Crystal	Space group	Case	Functional	Result
tetragonal BaLaS₂F	#129	-	r²SCAN	volume 26.2 Å³ per atom
trigonal VTa₃CN₃	#156	on the lattice of VW3CN3	GGA-PBEsol	mean distance to the nearest neighbour 2.135 Å; mean distance from the Ta site to its 6 nearest neighbours 2.177 Å